Simulation summary

We ran r2SCAN+rVV10//rev-vdW-DF2 on the reaction Pt(CH3)2(CO)2(g) + 1/2 Si2H6(g) → PtSi(s) + 2 CO(g) + 3/2 H2(g) + 2 CH3(g) (remark: this method missed its lab check, putting depositions too far uphill) and found that its electronic reaction energy is 2.22 eV, its reaction free energy with each gas at 1 bar (200 °C) is -0.59 eV, its reaction free energy with each gas at 1 bar (300 °C) is -1.10 eV and its reaction free energy with each gas at 1 bar (400 °C) is -1.60 eV.

When oxygen-deficient Mg-doped rutile TiO₂ (1 Ti-site Mg and 1 O vacancy in 8 f.u.) (lowest-energy configuration found, (110) film epitaxially strained to IrO₂, space group Cm) is calculated with r2SCAN+rVV10 (remark: not checked against measurements; for one orientation of the dopants), the mean bond length of Mg is 1.991 Å, the shortest bond of Mg is 1.932 Å, the effective coordination number of Mg is 4.8, the largest displacement of Mg from its ideal site is 0.20 Å, the mean bond length of Ti is 1.922 Å and the shortest bond of Ti is 1.764 Å.

When a substrate-free layer, 3.99 nm thick, parallel to the (111) plane of cobalt silicide (CoSi₂) [Fm-3m] (39-atomic-layer slab, both surfaces Si-terminated, unrelaxed spacing of 0.77 Å to the subsurface Co layer, T = 300 K, transport along [10-1]) is calculated with PBEsol on rescaled r2SCAN geometries (remark: not checked against measurements), the ballistic conductance per width (Fermi level shifted by -0.2 eV) is 41.7 G₀/nm, the ballistic conductance per width (Fermi level shifted by -0.1 eV) is 39.6 G₀/nm, the ballistic conductance per width (Fermi level shifted by +0.1 eV) is 36.6 G₀/nm and the ballistic conductance per width (Fermi level shifted by +0.2 eV) is 34.0 G₀/nm.

We ran r2SCAN+rVV10 on HfCl4 adsorbed on a full inhibitor layer of benzaldehyde (bound by benzaldehyde → C7H5O* + ½ H2; 2.5 per nm²) on bare Ru(0001) (1.57 nm² cell) (remark: the inhibitors move aside, over an unknown barrier) and found that its shortest distance from the molecule's Cl to the surface's Ru is 2.61 Å, its shortest distance from the molecule's Hf to an inhibitor's O is 1.96 Å, its height of the precursor's Hf above the undisturbed layer's top heavy atom is -0.9 Å and its net Bader charge of the adsorbed molecule is -0.03 e.

When yttrium rhenium silicide (YRe₄Si₂) [P4₂/mnm] (r2SCAN lattice parameters and atomic positions) is calculated with r2SCAN+SOC + Boltzmann transport with a constant mean free path (remark: the same calculation in r2SCAN missed its lab check; so anisotropic that a polycrystal's value can lie far from the mean), the apparent carrier density from the size of the mean Hall coefficient at 295 K is 7.44 ×10²² cm⁻³ and the Hall mobility at 295 K per nm of mean free path is 0.479 cm²/(V s).

When a free-standing ZrO₂ slab (parent phase: monoclinic P21/c, orientation: (010), cation layers: 6) (p(2×1) cell, clean slab) is calculated with r2SCAN on r2SCAN+rVV10 geometries (remark: not checked against measurements), the surface energy (mean of both faces) is 1.39 J/m2, the energy relative to the bulk monoclinic (P21/c) phase is 386.7 meV per cation and the magnitude of the difference between its faces' vacuum levels is 0.00 eV.

We ran r2SCAN-D4//ωB97X-D3(BJ) on the gas-phase dissociation AlH(OiPr) → AlH + OiPr (remark: not checked against measurements) and found that its bond dissociation energy at 0 K is 3.64 eV.

We ran rev-vdW-DF2//r2SCAN+rVV10 on HBr adsorbed on bare MgO(100) (coverage 0.71 per nm², intact) (remark: not checked against measurements; at best metastable, as a reacted form is lower in r2SCAN+rVV10) and found that its adsorption energy (negative if bound) is -0.22 eV.

We ran r2SCAN-D4//PBE0-D3(BJ) on the gas-phase reaction HfCp(OtBu)3 → HfCp(OH)(OtBu)2 + Me2C=CH2 (remark: not checked against measurements) and found that its reaction enthalpy at 298 K is 74.0 kJ/mol.

We ran HSE06-D3(BJ)//r2SCAN+rVV10 with a CCSD(T) cluster correction on the reaction H* + H* → H2(g) (recombinative desorption) at the two atoms of one dimer (Si-H and Si-H) on Si(001)-2x1:H containing one C atom in the subsurface position right below the reaction site (surface supercell of 2.36 nm²) (remark: r2SCAN+rVV10 missed its lab check on barriers) and found that its activation barrier is 2.86 eV and its reverse barrier (from the adsorbed products) is 0.66 eV.

When wurtzite AlN with La on 33.3% of the cation sites ((0001) film at +3% biaxial strain, one quasi-random Al32La16N48 cell) is calculated with r2SCAN+rVV10, the mean Born effective charge of Al (perpendicular to c) is 2.65 e, the mean Born effective charge of Al (along c) is 2.73 e, the mean Born effective charge of La (perpendicular to c) is 3.80 e, the mean Born effective charge of La (along c) is 3.97 e, the mean Born effective charge of N (perpendicular to c) is -3.03 e and the mean Born effective charge of N (along c) is -3.14 e.

When zinc blende GaN with Mg on 8.33% of the cation sites and Ti on 8.33% of the cation sites (stress-free, one quasi-random Ga40Mg4Ti4N48 cell) is calculated with r2SCAN+rVV10 (remark: not checked against measurements), the energy relative to the wurtzite phase is 8.0 meV per formula unit.